Crystal; Symmetry; System; Functional; Remark; Result; experimental value
Ce₂LiN₃(103); No. 71; -; r2SCAN+rVV10; -; specific surface energy 0.8 J/m^2; -
BiYCl₆; No. 146; -; r2SCAN+rVV10; -; cell volume per atom 30 Å3/atom; -
OsReSi₃; No. 116; -; r2SCAN meta-GGA; the magnetic order is undecided; magnetic moment 0.1 Bohr magnetons per atom; -
Ir₃LaB₂(001); No. 12; -; r2SCAN meta-GGA; -; work function φ 1.9 eV; -
Ag₄BaS₃; No. 63; -; r2SCAN+rVV10; -; cell volume per atom 22 Å3/atom; -
Na3TbCl6; P-3c1; -; r2SCAN+rVV10; -; cell volume per atom 25 Å3/atom; -
Ni₁₂RaB₆(111); No. 63; non-spin-polarized; r2SCAN meta-GGA; -; specific surface energy 2.0 J/m^2; -
Cu₃Rb₃As₂; No. 166; -; HSE06 hybrid DFT; -; calculated VBM–CBM gap 2.1 eV; -
SiB₆S₄; No. 164; -; r2SCAN meta-GGA; -; "ρ_calc 2.13 g/cc; cohesion energy 5.21 eV per atom"; -
impurity atom of zinc in the AlN lattice; -; -; VASP (PBE+U); -; "defect level above the VBM 0.9442 eV; optical emission energy E_em 4.06 eV"; -
Sn₂Au₂Cs; No. 164; -; r2SCAN meta-GGA; -; "ρ_calc 7.60 g/cc; cohesion energy 3.02 eV per atom; D(E_F) 0.463 per eV per atom"; -
natrite (sodium carbonate); -; -; r2SCAN+rVV10; -; enthalpy of formation -1.9 eV per atom; formation enthalpy -1136 kJ/mol (298 K)